Al2B3N5 (C2), +3% biaxial strain in the (001) plane; PBEsol; longest distance from Al to its first shell of neighbours: 1.888 Å; strain normal to the (001) plane: -1.673 %
monoclinic GaAl3AsSb3 (Cm, #8), +1% biaxial strain in the (100) plane; PBEsol; longest distance from Al to its first shell of neighbours: 2.726 Å; strain normal to the (100) plane: -0.537 %
Sc4GaAl3N8 (Pm), -2% uniaxial strain along [100]; PBEsol; longest distance from Al to its first shell of neighbours: 2.175 Å; mean transverse strain: 0.441 %
monoclinic YGaAl2N4 (C2/m, #12), +1% uniaxial strain along [100]; r2SCAN; longest distance from Al to its first shell of neighbours: 2.225 Å; mean transverse strain: -0.207 %